Simulation summary

DFT-PBEsol predicts that stannite-type Cu2ZnSnSe4 (-1% uniaxial strain along [001]) has a ⟨ε_⊥⟩ of 0.403 %. DFT-PBEsol predicts that ZrNbCN (R3m) (+1% uniaxial strain along [11-20]) has a ⟨ε_⊥⟩ of -0.256 %. r2SCAN+D3(BJ) predicts that Sn4S3Se4Te (P3m1) (+1.5% uniaxial strain along [0001]) has a ⟨ε_⊥⟩ of -0.105 %. DFT-PBE predicts that Ga5As2Sb3 (R3m) (+3% uniaxial strain along [0001]) has a ⟨ε_⊥⟩ of -0.495 %. DFT-PBEsol gives GaAlN2 (P3m1) (-0.5% uniaxial strain along [1-100]) a ⟨ε_⊥⟩ of 0.124 %. DFT-PBEsol predicts that trirutile MgTa2O6 (+0.8% uniaxial strain along [001]) has a ⟨ε_⊥⟩ of -0.234 %. DFT-r2SCAN gives MgZnO2 (P-3m1) (-2.4% uniaxial strain along [11-20]) a ⟨ε_⊥⟩ of 0.622 %. DFT-PBEsol gives CoPd (R-3m) (-1% uniaxial strain along [0001]) a ⟨ε_⊥⟩ of 0.245 %.